- monoclinic ZrO2 [P21/c], Ga on Zr's site next to Ti on Zr's site, charge 0, spin 1/2, about C1 symmetry, nucleus: Ti with 7 O at 1.85 to 2.48 Å, part of the defect, 1.96 Å from the atom with the most spin: PBEsol on HSE06 geometries (remark: transition-metal guests' couplings missed their lab check; a lower, rearranged state exists; the orbital term is left out, and may be large) ⁴⁷Ti anisotropic hyperfine coupling b (A∥ = a + 2b) 0.17 MHz